| Compound | Case | Functional | Remark | Ground-state Bader charge of Mo [e] | net Bader charge of the core-ionized molybdenum atom, core-hole charge included [e] |
|---|---|---|---|---|---|
| half-monolayer (2×1) phase of O in triply coordinated sites on Mo(110) | surface Mo atom (bonded to H, O and 10 Mo; 1.1 Å below the adsorbate-free surface's top heavy atom) beside reacted GeH4 (split into GeH3 (on Mo) and H (on Mo)), 0.89 nm⁻² coverage | r2SCAN on r2SCAN+rVV10 geometries | other products may be lower | 0.52 | 0.07 |